Computed values

formula, space group, case, theory, remark, result, experimental value
TiWO₄, Cmmm, at 8 GPa, DFT (PBE), -, density of states within about 0.2 eV of the Fermi energy 0.568 states/eV per atom, -
NbTiCSi, R3m, on the lattice of HfNbCSi, DFT (r2SCAN), -, density of states within about 0.2 eV of the Fermi energy 0.761 states/eV per atom; average Fermi velocity 3.306 10⁵ m/s, -
Sn₂VS₆, P3̄m1, +1% biaxial strain in the (0001) plane, DFT-LDA, -, density of states within about 0.2 eV of the Fermi energy 0.349 states/eV per atom; DOS spin polarization near E_F 82.23 %; largest atomic spin magnetic moment 1.452 Bohr magnetons, -
GeTe, P6̄m2, -, DFT (PBE), -, density of states within about 0.2 eV of the Fermi energy 0.421 states/eV per atom; average Fermi velocity 7.281 10⁵ m/s, -
Pt₃TiSi₃Ge, Pm, +2% uniaxial strain along [010], revTPSS, -, density of states within about 0.2 eV of the Fermi energy 0.538 states/eV per atom, -
Sc₇Mg, P6̄m2, -, DFT (PBE), -, density of states within about 0.2 eV of the Fermi energy 1.878 states/eV per atom, -
MoWNb, P3m1, -, revPBE, -, density of states within about 0.2 eV of the Fermi energy 0.498 states/eV per atom; average Fermi velocity 7.653 10⁵ m/s, -
Ni₅Fe₂Co₃, P4/mmm, -, DFT (PBE), -, density of states within about 0.2 eV of the Fermi energy 1.343 states/eV per atom; DOS spin polarization near E_F -78.81 %; largest atomic spin magnetic moment 2.834 Bohr magnetons, -
SnMg₂, P6₃/mmc, on the lattice of Ti2Sn, revTPSS, doubtful, density of states within about 0.2 eV of the Fermi energy 0.236 states/eV per atom, -
PbMn, P2₁3, -, rev-vdW-DF2, -, density of states within about 0.2 eV of the Fermi energy 0.958 states/eV per atom; DOS spin polarization near E_F -47.35 %; largest atomic spin magnetic moment 3.212 Bohr magnetons, -
ReWSe₄, -, "freestanding sheet, on the lattice of WReS4", DFT (r2SCAN), -, density of states within about 0.2 eV of the Fermi energy 0.421 states/eV per atom, -
rock-salt GaAs, Fm-3m, -, DFT (r2SCAN), -, density of states within about 0.2 eV of the Fermi energy 0.534 states/eV per atom; average Fermi velocity 9.180 10⁵ m/s; G_VRH 31.08 GPa; E_Hill 83.15 GPa; energy difference ΔE with respect to the zincblende phase 404.7 meV per atom; Voigt-Reuss-Hill Poisson ratio ν_VRH 0.338, "GaAs (F-43m): shear modulus = 46.6 GPa, Young's modulus = 119 GPa (single crystal), Poisson's ratio = 0.24"
NiIr₂Si₆, P3̄m1, -, DFT-LDA, -, density of states within about 0.2 eV of the Fermi energy 0.239 states/eV per atom, -
Mg2LiPd, Fm-3m, -, DFT (PBE), -, density of states within about 0.2 eV of the Fermi energy 0.405 states/eV per atom; average Fermi velocity 8.301 10⁵ m/s, -
P₂Te, P4/nmm, -, DFT-LDA, -, density of states within about 0.2 eV of the Fermi energy 0.373 states/eV per atom, -
Hf₅Sc, P6̄2m, at 2 GPa, DFT (PBE), -, density of states within about 0.2 eV of the Fermi energy 0.656 states/eV per atom, -
δ-WN, -, -, SCAN, -, density of states within about 0.2 eV of the Fermi energy 0.461 states/eV per atom; average Fermi velocity 7.732 10⁵ m/s, -
WCrN₂, Pmm2, +2% uniaxial strain along [010], revPBE, -, density of states within about 0.2 eV of the Fermi energy 0.648 states/eV per atom; average Fermi velocity 3.313 10⁵ m/s, -
GeSi₄C₅, Cm, +4.5% biaxial strain in the (100) plane, DFT (PBE), -, density of states within about 0.2 eV of the Fermi energy 0.084 states/eV per atom, -
rocksalt SnSb, Fm3̄m, "+2% uniaxial strain along [111], other dimensions held", DFT (PBE), "doubtful: the k-mesh, or the interpolation on it, may be too coarse", density of states within about 0.2 eV of the Fermi energy 0.488 states/eV per atom; average Fermi velocity 12.86 10⁵ m/s, -
Sn₂CGe, Pmn2₁, -, PW91, -, density of states within about 0.2 eV of the Fermi energy 0.076 states/eV per atom, -
TaWSe₄, P6̄m2, -, DFT (PBE), -, density of states within about 0.2 eV of the Fermi energy 0.428 states/eV per atom, -
face-centered cubic Pt, -, -, DFT (PBE), -, density of states within about 0.2 eV of the Fermi energy 1.893 states/eV per atom; average Fermi velocity 4.097 10⁵ m/s; G_VRH 54.65 GPa; E_Hill 152.8 GPa; C11 308.0 GPa; C12 220.9 GPa, "shear modulus = 61 GPa (polycrystal, 291 K, pure, cast), Young's modulus = 167 GPa (293 K), C11 = 347 GPa (fcc), C12 = 251 GPa (fcc)"
Si₃CGe₂, P3m1, "-4.5% biaxial strain in the (0001) plane, other dimensions held", DFT (PBEsol), -, density of states within about 0.2 eV of the Fermi energy 0.234 states/eV per atom; ΔE vs. the undeformed cell 48.30 meV per atom; avg. in-plane stress (+ = tension) -9.702 GPa, -
Pb2NbTiO6, P4/mmm, -, WC, -, density of states within about 0.2 eV of the Fermi energy 0.256 states/eV per atom, -
L12 Rh₃V, -, "+2.4% uniaxial strain along [001], other dimensions held", LAK, -, density of states within about 0.2 eV of the Fermi energy 0.553 states/eV per atom; average Fermi velocity 5.069 10⁵ m/s, -
Ni₄GeSi₃, R3, +3% biaxial strain in the (10-10) plane, r2SCAN+rVV10, -, density of states within about 0.2 eV of the Fermi energy 0.368 states/eV per atom, -
FeCoPdAu, Pmmm, +4.5% shear strain between [001] and [100], DFT (PBEsol), -, density of states within about 0.2 eV of the Fermi energy 0.856 states/eV per atom; average Fermi velocity 3.126 10⁵ m/s; DOS spin polarization near E_F -68.99 %; largest atomic spin magnetic moment 3.003 Bohr magnetons; ΔE vs. the undeformed cell 10.92 meV per atom; shear stress component 5.864 GPa, -
fcc Ni, -, -1.5% biaxial strain in the (001) plane, DFT (r2SCAN), -, density of states within about 0.2 eV of the Fermi energy 1.312 states/eV per atom; average Fermi velocity 3.356 10⁵ m/s; DOS spin polarization near E_F -77.74 %; largest atomic spin magnetic moment 0.733 Bohr magnetons, "unstrained Ni (fcc, Fm-3m): ordered moment = 0.6 μB (for Ni, 0 K, neutron diffraction)"
hexagonal MoP, -, -0.8% uniaxial strain along [0001], revPBE, -, density of states within about 0.2 eV of the Fermi energy 0.391 states/eV per atom; average Fermi velocity 6.196 10⁵ m/s, -
CsCl-type ZnAg, -, -, PBEsol+SOC, -, density of states within about 0.2 eV of the Fermi energy 0.239 states/eV per atom; average Fermi velocity 14.09 10⁵ m/s, -
Al₆Cu₃Pt, Pm, -1% uniaxial strain along [001], DFT (PBEsol), -, density of states within about 0.2 eV of the Fermi energy 0.262 states/eV per atom; ΔE vs. the undeformed cell 0.767 meV per atom; longitudinal stress in uniaxial tension (+) or compression (−) -1.626 GPa, -